Simulation summary

Compound  System  Method  Remark  Result
initially bare diamond(100), with symmetric dimers (2×1), after adsorbing 7.9 HCl per nm²  in-plane supercell area: 1.01 nm2  r2SCAN+rVV10  from a provisional projection; r2SCAN+rVV10's magnetism here may be an artefact  average back-bond ICOHP to C before surface modification (bonds that stay intact, surface C that receives 1 added Cl) -12.84 eV; mean ICOHP per intact C–C back bond in the modified surface, surface C carrying 1 added Cl -10.10 eV
4H-SiC(112̄0) dosed from the pristine state to 0.9 adsorbed HBr per nm²  in-plane supercell area: 1.07 nm2  r2SCAN+rVV10  from a provisional projection  pre-modification mean ICOHP of the back bonds to C that survive, at surface Si that becomes bonded to 1 added Br -8.46 eV; mean ICOHP of the intact Si–C back bonds after modification, for surface Si bonded to 1 added Br -7.21 eV